Calculated properties

When Ge(111), with one Cl on each top Ge atom, after adsorbing 1.6 Cl per nm² (1.25 nm² cell) is calculated with r2SCAN+rVV10 (remark: a rebuilt layer, which a real surface needn't reach), the mean QTAIM (Bader) atomic charge in the starting surface, surface Ge subsequently bonded to 1 added Cl is -0.01 e, the mean QTAIM (Bader) atomic charge of surface Ge in the modified surface, 1 added Cl attached is 0.36 e, the mean interatomic distance, prior to modification, along the Ge–Ge back bonds that stay intact, for surface Ge binding 1 added Cl is 2.450 Å and the mean Ge–Ge back-bond length after modification, intact back bonds of surface Ge bonded to 1 added Cl is 2.418 Å.
We ran r2SCAN+rVV10 on bare Mo(211) following nitrogen adsorption, 8.3 × 10¹⁴ cm⁻² N added (surface unit cell of 0.97 nm²) (remark: a rebuilt layer, which a real surface needn't reach; r2SCAN+rVV10's magnetism here may be an artefact) and found that its mean QTAIM (Bader) atomic charge in the starting surface, surface Mo subsequently bonded to 2 added N is -0.10 e, its mean QTAIM (Bader) atomic charge of surface Mo in the modified surface, 2 added N attached is 0.72 e, its mean interatomic distance, prior to modification, along the Mo–Mo back bonds that stay intact, for surface Mo binding 2 added N is 2.664 Å and its mean Mo–Mo back-bond length after modification, intact back bonds of surface Mo bonded to 2 added N is 2.785 Å.
We ran r2SCAN+rVV10 on the hydrogen-terminated (100) surface of Si0.5Ge0.5 in the 2×1 reconstruction, each dimer atom singly capped, following adsorption of 19.6 oxygen atoms per square nanometer (surface unit cell of 1.23 nm²) (remark: a rebuilt layer, which a real surface needn't reach; one random arrangement of the alloy) and found that its average Bader charge before modification on lifted surface Ge bonded to 1 added O is 0.14 e, its average Bader charge after modification on lifted surface Ge bonded to 1 added O is 0.91 e, its pre-modification mean bond distance of intact back bonds to Ge for lifted surface Ge coordinated by 1 added O is 2.445 Å and its bond length d_avg after modification (unbroken backbonds to Ge neighbors, lifted surface Ge coordinated to 1 added O) is 2.820 Å.
When β-Si3N4(0001) with 6.0 OH and 6.0 NH per nm², after adsorbing 5.3 HF per nm² (1.50 nm² cell) is calculated with r2SCAN+rVV10 (remark: a rebuilt layer, which a real surface needn't reach; the starting surface has a lower form), the average Bader charge before modification on lifted surface N bonded to 1 added H is -2.01 e, the average Bader charge after modification on lifted surface N bonded to 1 added H is -1.63 e, the mean d(N–Si) of intact back bonds before modification (lifted surface N bearing 1 added H) is 1.716 Å and the mean d(N–Si) of intact back bonds after modification (lifted surface N bearing 1 added H) is 1.680 Å.
We ran r2SCAN+rVV10 on α-Al2O3(1-102) (initially bare) after replacement of 1.6 O/nm² with 2 Cl per O (surface unit cell of 1.22 nm²) (remark: a rebuilt layer, which a real surface needn't reach) and found that its mean QTAIM (Bader) atomic charge in the starting surface, surface Al subsequently bonded to 1 added Cl is 2.58 e, its mean QTAIM (Bader) atomic charge of surface Al in the modified surface, 1 added Cl attached is 2.56 e, its avg. Al-O back bond length, surface before modification, intact bonds, surface Al with 1 added Cl is 1.871 Å and its average length of the unbroken Al–O back bonds after surface modification, for surface Al atoms with 1 added Cl attached is 1.874 Å.
When (111)-oriented bixbyite Y2O3 hydroxylated to 3.1 bridging OH per nm² and then covered with 0.5 adsorbed HCl per nm² (surface unit cell of 1.94 nm²) is calculated with r2SCAN+rVV10, the mean QTAIM (Bader) atomic charge in the starting surface, surface Y subsequently bonded to 1 added Cl is 2.21 e, the mean QTAIM (Bader) atomic charge of surface Y in the modified surface, 1 added Cl attached is 2.23 e, the avg. Y-O back bond length, surface before modification, intact bonds, surface Y with 1 added Cl is 2.345 Å and the average length of the unbroken Y–O back bonds after surface modification, for surface Y atoms with 1 added Cl attached is 2.378 Å.